Calculated properties

## Q³ α-cristobalite SiO2(101) surface (4.9 SiOH nm⁻²), band of the O-H stretch of weakly hydrogen-bonded OH bonded to Si (one mode per cell) at the reacting site before the step O-MoCl4* + H2O → O-MoCl3(OH)* + HCl (earlier: MoCl5 binds at O-H and loses Cl as HCl), 1.6 nm² per periodic cell
r²SCAN+rVV10 results
remark: such values missed their lab check in r2SCAN+rVV10; rough for a hydrogen-bonded group
anharmonic vibrational frequency in the Morse approximation: 3497 cm^-1